According to r2SCAN+rVV10//rev-vdW-DF2, Al(CH3)2Cl adsorbed on Al/Ni-terminated NiAl(110) precovered with 3.0 Me-amd per nm² (1.64 nm² cell, Me-amd: N,N'-dimethylacetamidinate) (remark: the same calculation in rev-vdW-DF2 missed its lab check on clean surfaces) has an adsorption energy (negative if bound) of -0.56 eV.
According to r²SCAN, a Zn atom (bonded to 4 O; 3.78 Å from the defect) at an O vacancy (charge +2; the missing O was bonded to 2 Ga and 1 Zn; nearest metals Ga at 3.0 Å, Zn at 3.0 Å, Ga at 3.0 Å, Ga at 3.0 Å and Ga at 3.7 Å) in gallium zinc oxide (amorphous, 1 Ga per 1 Zn) (remark: not checked against measurements; a learned potential made the glass; includes a lasting rearrangement of the glass; without the cell's charged background, about 0.2 eV higher per unit of positive charge; with the core hole its sign may differ) has an initial-state Zn 1s binding-energy shift (relative to its element's mean in the defect-free film) of -0.38 eV and an initial-state Zn 1s binding-energy shift (relative to the same atom without the defect) of -0.01 eV.
According to r2SCAN+rVV10 + transition-state theory with a kT/h prefactor, a Si dangling bond back-bonded to three Si atoms near the HfO2/Si(001) interface (0.7 Å into the Si from interface 2, the lower (001) face of Si against HfO2, total charge 0, reaction: Si-H + HF → Si-F + H2) (remark: one path at one site in one model; not checked against measurements) has a log10 of the zero-point-corrected forward rate per second (at 125 °C) of -5.6, a log10 of the zero-point-corrected forward rate per second (at 400 °C) of 2.2, a log10 of the zero-point-corrected reverse rate per second (at 125 °C) of -16.8 and a log10 of the zero-point-corrected reverse rate per second (at 400 °C) of -4.4.
At the TASK on r2SCAN geometries level, InGaZnO4 (space group R3m) doped with 3.1×10²¹ cm⁻³ Pb on 25% of the Ga sites (crystal with separate Ga and Zn layers, neutral dopants in a periodic supercell, undoped r2SCAN lattice parameters, without SOC) (remark: not checked against measurements; its carriers are neither clearly free nor bound) shows a shift of the valence band edge on doping (aligned at the host's cores) of -0.001 eV, a spectral weight kept by the valence band edge of 92 %, a share of the valence band edge on Pb of 0.2 % and a spin splitting of the valence band edge (minority minus majority) of 0.040 eV.
According to HSE06, Cd on Si's site in 4H-SiC in P63mc (4H polytype, charge 0, spin 1, on the hexagonal site of Si, about Cs symmetry, nucleus: Si with 4 C at 1.85 to 1.89 Å, 1.85 Å from the atom with the most spin, mean of 2 alike) has a net spin on the atom (in its Voronoi cell) of 0.008 electrons, a net s spin on the atom (in its PAW sphere) of -0.003 electrons, a net p spin on the atom (in its PAW sphere) of -0.003 electrons and a net d spin on the atom (in its PAW sphere) of 0.010 electrons.
At the RPBE + harmonic transition-state theory on rescaled rev-vdW-DF2 geometries and vibrations level, oxygen in-diffusion at Ru(0001) (10.5 O/nm² adlayer (6/cell), weakest-bound atom, subsurface ≤ 2.15 Å deep → 2.15–4.3 Å deep, most stable site of each range, rest on the surface) (remark: not checked against measurements) shows a log10 of the rate constant in s⁻¹ (200 °C) of -8.1, a log10 of the rate constant in s⁻¹ (300 °C) of -4.4 and a log10 of the rate constant in s⁻¹ (400 °C) of -1.8.
According to GGA-PBEsol, the close-packed ledge of type A, with a fourfold microfacet, on (111)-oriented surfaces of platinum in Fm-3m, #225 (unreconstructed monolayer-high step modeled by a (223) vicinal slab with 11.2 Å terraces, at the Pt site having 7 neighbors within a radius of 3.32 Å) has an outward displacement from the bulk site (normal to the vicinal surface) of -0.19 Å, a mean change in its bond lengths from the bulk of -2.1 % and a centre of its occupied d states (relative to the Fermi level) of -2.59 eV.
According to HSE06//r2SCAN+rVV10, GeO2(110) (rutile, initially clean) + 2.8 HBr(ads) per nm² (lateral cell area of 1.07 nm²) (remark: sensitive to the slab's thickness) has a shift of the vacuum level from the unmodified surface (against the potential deep in the slab) of -0.31 eV.
According to DD-RSH-CAM, an As-for-Te substitution (As_Te) in cubic cadmium(II) telluride (remark: spin-orbit coupling matters here, and is left out; not converged with the cell's size; a lower state may be missing; a charge may not be stable; this method missed its lab check) has a transition level above valence band (+1/0) of 0.09 eV and a transition level below conduction band (+1/0) of 1.87 eV.
At the r²SCAN level, Be at the coincidence interface of Cu(111) with bcc Ta(110) (0.78 nm² of interface per solute atom, supercell with 14:10 surface cells, rotation angle 10.2°, in-plane strains in Ta of 3.1% and -2.7%) (remark: not checked against measurements; an idealized interface, with no sites tried inside the Ta) shows a segregation energy from a substitutional site in bulk Cu (negative if bound) (most stable site) of -0.27 eV.
At the DD-PBE0 on HSE06 geometries level, Al on Si's site next to interstitial H in HfSiO4 in I41/amd (charge -1, spin 1/2, about C1 symmetry, nucleus: H with 4 O at 1.90 to 2.13 Å, 1 Al at 1.93 Å and 1 Si at 1.95 Å, part of the defect and with the most spin) (remark: this charge is never the stable one) shows an isotropic ¹H hyperfine coupling a of 1232 MHz, an axial ¹H hyperfine coupling b (A∥ = a + 2b) of -6.36 MHz and a net spin on the atom (in its Voronoi cell) of 0.606 electrons.
At the rev-vdW-DF2 on r2SCAN+rVV10 geometries level, the reaction Si-O + NH3 → Si-NH2 + H-O of one molecule with one Si-O bond in Hf2Si2O5N2 in the amorphous state (at one 1.61 Å bond picked for a low product, with the attacked Si bonded to 3 O and 1 N, and the leaving O to 1 Si and 1 Hf at an angle of 97° to the bond) (remark: not checked against measurements; a learned potential made the glass; other bonds change too; the search is unsure in glasses with a metal) shows an energy of the molecule beside the bond before it reacts (relative to the free gas and the empty glass) of -0.08 eV.
At the r²SCAN level, Ar at the Σ13 (320) symmetric tilt grain boundary about [001] in fcc Cu (Cu-site substitution at the site of greatest compression, GB area per solute 0.69 nm²) (remark: this method missed its lab check) shows a segregation energy from a substitutional site in bulk Cu (negative if bound) of -0.92 eV.
At the r2SCAN+rVV10 on rescaled r2SCAN geometries level, B trapped at a vacancy of Si in CoSi in P213 (B next to 7 Co and 6 Si, including the vacancy's formation, B taken from B2H6 with release of H2, removed Si referred to the pure element) (remark: not checked against measurements) shows a solution energy (without zero-point energy) of 1.71 eV and a solution energy (with zero-point energy from r2SCAN) of 1.33 eV.
According to LDA, O-deficient monoclinic Hf0.5Zr0.5O2 (P21/c) with 3.12% of O sites vacant and uncompensated (epitaxial constraint: polar phase (111), biaxial strain 0%, orientation of lowest energy for this phase, 1 SQS, Hf16Zr16O62) (remark: not checked against measurements; the monoclinic phase is strongly distorted) has a middle edge of the pseudocubic cell of 5.135 Å.
At the PBE0-D3(BJ) on r2SCAN+rVV10 geometries level, the reaction As-Se + HF → As-F + H-Se of one molecule with one As-Se bond in amorphous As2Se3 (at one 2.4 Å bond picked as typical, with the attacked As bonded to 3 Se, and the leaving Se to 2 As at an angle of 100° to the bond) (remark: not checked against measurements; a learned potential made the glass) shows an energy of the molecule beside the bond before it reacts (relative to the free gas and the empty glass) of -0.34 eV.
At the r²SCAN level, an Au-for-Si substitution (Au_Si) in zinc blende Si0.5Ge0.5 (ordered phase of the alloy, minimum-energy defect configuration at each q) (remark: the spin is unsure; not checked against measurements) shows a relaxation volume (charge 0) of 5.2 Å³, a slope of the formation energy with tensile biaxial strain in the (001) plane (charge 0, minimum over orientations) of -145 meV/%, a slope of the formation energy with tensile biaxial strain in the (001) plane (charge 0, maximum over orientations) of 19 meV/%, a slope of the formation energy with tensile strain under uniaxial stress along [110] (charge 0, minimum over orientations) of -113 meV/% and a slope of the formation energy with tensile strain under uniaxial stress along [110] (charge 0, maximum over orientations) of 9 meV/%.
At the r²SCAN level, an In atom (bonded to 6 O; 2.98 Å from the defect) at interstitial H (charge +1; as a hydroxyl; nearest metals Zn at 2.3 Å, Zn at 2.4 Å, Ga at 2.4 Å, Ga at 2.5 Å and In at 3.0 Å) in amorphous oxide with a metal composition of In:Ga:Zn = 2:3:1 (remark: not checked against measurements; a learned potential made the glass; without the cell's charged background, about 0.2 eV higher per unit of positive charge; with the core hole its sign may differ) shows an initial-state In 1s binding-energy shift (relative to its element's mean in the defect-free film) of 0.18 eV and an initial-state In 1s binding-energy shift (relative to the same atom without the defect) of 0.26 eV.
At the harmonic transition-state theory on RPBE//rev-vdW-DF2 level, H elimination from the amidinate complex Ir(Me-amd)(CO)2* to Ir(CH3NC(CH3)NCH2)(CO)2* + H* on the C2H5-covered (5.0 per nm²) (111) face of iridium (1.61 nm² cell, Me-amd: N,N'-dimethylacetamidinate) (remark: may be too fast, as any rise to the separated fragments isn't counted; the reactant is unbound in this method, so this means little) shows a log10 of the forward rate constant in s⁻¹ (200 °C) of 4.0, a log10 of the forward rate constant in s⁻¹ (300 °C) of 5.7 and a log10 of the forward rate constant in s⁻¹ (400 °C) of 6.9.
At the r2SCAN with HSE06 band edges level, a Sn-for-Sb substitution (Sn_Sb) in ordered AlSb0.125As0.875 in F-43m, #216 (ordered alloy, chemical potentials referenced to the elemental phases) (remark: not checked against measurements) shows a formation energy with Fermi level in mid gap of 1.82 eV and a most stable charge with Fermi level in mid gap of -1 e.
At the transition-state theory on PBEsol with r2SCAN+rVV10's prefactor level, a single sodium atom on the (100) face of aluminum (remark: the same calculation in r2SCAN+rVV10 missed its lab check on barriers; only a scale, as the barrier is under 3 kT) shows a rate per path of hopping in the easiest direction (250 °C) of 1.2e+11 s⁻¹ and a rate per path of hopping in the easiest direction (400 °C) of 2.3e+11 s⁻¹.
According to r²SCAN, a near-interfacial C atom occupying one Si site in a stack of SiO2 on the polar planes of 4H-SiC (4H-SiC(000-1)/a-SiO2, C face, interface 2, 1.3 Å into a-SiO2, site coordinated by 4 O) (remark: one site in one model; shallow levels aren't counted; includes a wider rearrangement of the stack; involves a charge that breaks a bond of the interface's own) has a stable charge with the Fermi level at the VBM of 4H-SiC of 0.00 e and a stable charge with the Fermi level at the CBM of 4H-SiC of -2 e.
According to r²SCAN, an O vacancy with added H near the interface of Hf0.5Zr0.5O2/SiO2 on Si(001) (0.1 Angstrom into the amorphous Hf0.5Zr0.5O2 layer from interface 2, the first SiO2–Hf0.5Zr0.5O2 interface) (remark: one site in one model; the passivant doesn't stay bonded at the defect; includes a wider rearrangement of the stack; its depth differs with its charge; the same calculation in HSE06 missed its lab check) has a transition level above valence band of Si (+3/+1) of 0.22 eV.
According to HSE06 ΔSCF on r2SCAN geometries, the Si-Hf pair (Si_Al–Hf_Al) in rhombohedral lanthanum aluminium oxide (charge +2, atom: O with 1 Si at 1.78 Å, 1 Hf at 2.06 Å and 4 La at 2.60 to 2.97 Å, 1.8 Å from the defect) (remark: such values missed their lab check) has a core-level O 1s binding-energy shift (relative to the perfect crystal) of 1.00 eV.